{"formula": "cubic AcAs", "sg": "#225", "xc": "r²SCAN+rVV10", "K_0 [GPa]": 66}
{"formula": "NiTi2O5", "sg": "Cmcm", "xc": "r2SCAN meta-GGA", "K_0 [GPa]": 187}
{"formula": "EuSnI4", "sg": "P2/m", "xc": "r2SCAN meta-GGA", "K_0 [GPa]": 8}
{"formula": "orthorhombic ZrCuCsSe3", "sg": "#63", "xc": "r2SCAN meta-GGA", "K_0 [GPa]": 36}
{"formula": "tetragonal CuZr2Sb3", "sg": "#115", "xc": "r²SCAN+rVV10", "K_0 [GPa]": 101}
{"formula": "Y4Te7", "sg": "P-42m", "xc": "r²SCAN+rVV10", "K_0 [GPa]": 60}
{"formula": "orthorhombic Ti4FeMgO10", "sg": "#38", "xc": "r2SCAN meta-GGA", "K_0 [GPa]": 183}
{"formula": "monoclinic Zn2Ge2AsP3", "sg": "#5", "xc": "r²SCAN+rVV10", "K_0 [GPa]": 83}